Computed values

Formula	System	Functional	Remark	Piezoelectric constant e33 [C/m²]	Piezoelectric constant e31 [C/m²]	Piezoelectric constant e15 [C/m²]	Piezoelectric constant e31,f of a clamped film [C/m²]
Y-doped wurtzite Al0.67Sc0.33N with Y on 8.33% of cation sites	cell and ions relaxed to zero stress, one Al28Sc16Y4N48 SQS cell, single ferroelectric domain	LDA	not checked against measurements	2.93	-0.81	-0.29	-3.14